DFT results

Compound	Symmetry	Method	Lattice parameter a [Å]	Cell parameter along the b axis [Å]	Unit-cell edge length c [Å]	Calculated density [g/cm3]	Average nearest-neighbour interatomic distance [Å]	Minimum distance from In to its nearest neighbors [Å]
Ir2InB	Cmcm	r2SCAN meta-GGA	2.924	13.11	5.772	15.31	2.363	2.870